Simulation summary

SevenNet-0 (machine-learned potential) predicts that the TaNb₂Mo₃ (001) surface in Pmma, no. 51 (9.6 Å slab) has a surface energy of 2.8 J/m2. r2SCAN+rVV10 gives a Ta_La center in rhombohedral LaGaO₃ (substituted fraction x = 1/8) a net spin moment of the cell of 2 μB. r2SCAN+SOC gives the (010) surface of PtSbSe in Pmn21 (10.3 Å film) a density of states within about 0.2 eV of the Fermi level of 0.702 states/eV per atom. HSE06 gives the (100) surface of SrRhNiSb2 in P4/nmm (4.5 Å film) a density of states within about 0.2 eV of the Fermi level of 0.549 states/eV per atom. OFR2 predicts that HfZrTi₂As₂ in Cmcm, no. 63 has a volume of 17 Å³/atom. optB88-vdW gives a V_Al[0] center (site 1 of 2) in YNi₂Al₃ in P6/mmm, no. 191 (calculated in a cell of 36 atoms) a density of states within about 0.4 eV of the Fermi level of 0.508 states/eV per atom. PBEsol gives the PtBi₂Se (112̄0) surface in R3̄m, no. 166 (4.0 Å slab) a surface energy of 0.4 J/m2. SOGGA predicts that the La₂Mn₂CGe₂ (010) surface in C2/m, no. 12 (10.2 Å slab) (remark: doubtful) has a work function of 3.5 eV. HSE12 predicts that the Cs₂PtHgBr₆ (100) surface in I4/mmm, no. 139 (3.9 Å slab) has a computed band gap of 2.7 eV. PBEsol predicts that the Ir₂CoNi (100) surface in I4̄m2, no. 119 (7.2 Å slab) has a magnetic moment of 0.5 μB/atom. r2SCAN predicts that a Se_Te center (site 2 of 4) in CdHg₂Te₃ in Pmm2, no. 25 (substituted fraction x = 1/12) has a lattice constant a of 4.631 Å, a lattice constant b of 13.88 Å, a lattice constant c of 6.522 Å, a mean distance from the doped site to its 4 nearest neighbours of 2.713 Å and a change in volume per atom of -1.436 %. MGGAC gives the (010) surface of Ca2YAu2AgIn3 in Amm2 (13.5 Å film) a work function of 3.2 eV. r2SCAN+D3(BJ) gives a Lu_Ca center in scheelite-type CaMoO₄ in I4₁/a, no. 88 (substituted fraction x = 1/8) a net spin moment of the cell of 1 μB and a largest spin moment on one atom of 0.228 μB. BEEF-vdW predicts that Sn₃TeSe₃ in P2₁/m, no. 11 has a density of states within about 0.4 eV of the Fermi level of 0.383 states/eV per atom. PBEsol gives a Cu_Pd[0] center (site 6 of 7) in Pd₁₄CuBi in Amm2, no. 38 (32-atom host supercell, chemical potentials taken from the elemental phases) a formation energy of 0.1 eV. PBEsol gives O substituting for C (site 3 of 7) in V2Ta3Nb2C7 in R3m (4.76% O) a density of states within about 0.4 eV of the Fermi level of 0.382 states/eV per atom.